{"formula": "3C-SiC", "sg": "F-43m", "case": "Pt on C's site", "xc": "r²SCAN", "dNN(Pt–Si) at q = +2 [angstrom]": 2.21, "magnitude of the Pt displacement from its lattice site for defect charge +2 [angstrom]": 0.01, "dNN(Pt–Si) at q = +1 [angstrom]": 2.24, "magnitude of the Pt displacement from its lattice site for defect charge +1 [angstrom]": 0.24, "dNN(Pt–Si) at q = 0 [angstrom]": 2.24, "magnitude of the Pt displacement from its lattice site for defect charge 0 [angstrom]": 0.39}